- ThNbN3 in Pnma, #62: GGA-PBE ΔH_f -1.33 eV/atom
- Cs3BiS3 in P2_13, #198: r²SCAN+rVV10 computed E_g^dir 2.72 eV